Calculated properties

| Compound | Symmetry | Case | Method | Remark | Result |
|---|---|---|---|---|---|
| SnSTe | #156 | +3% uniaxial deformation along [0001] | PBE+D3(BJ) | - | density of electronic states g(E) within roughly 0.4 eV on either side of the Fermi level 0.397 states/eV per atom; strain energy 1.540 meV per atom; uniaxial stress (+ tensile, − compressive) 0.642 GPa |
| WTaCN | #6 | - | r²SCAN | - | lattice parameter a 5.063 Å; b lattice parameter 2.925 Å; c lattice constant 11.54 Å; ρ 15.18 g/cm³; avg. NN distance r_NN 2.182 Å; β (conventional cell) 90.10 degrees |
| Cd3BeS2Se2 | #35 | - | PBEsol+D3(BJ) | - | electron effective mass m* 0.14 m₀ |
| indium monoselenide | - | 2D slab | PBE | - | ionisation energy 6.03 eV |
| ordered HfS0.5Se1.5 | #156 | - | LDA | - | ΔE_f -1.41 eV/atom |
| stannous oxide | - | 2D slab, biaxial in-plane strain ε = -0.5% | PET-OMAD-S (machine-learned potential) | doubtful: it relaxed to a cell whose proportions differ from the given one's by over 8% | lowest zone-center optical phonon frequency (negative if imaginary) 94.49 cm⁻¹ |
| La2YAlO6 (lanthanum yttrium aluminum oxide) | #12 | using the La2ScAlO6 cell parameters | LDA | - | computed band gap 3.98 eV |
| Ni3Sn2Bi2 | C2/m | +3% biaxial strain in the (001) plane | WC | - | volume 19.9 Å^3/atom |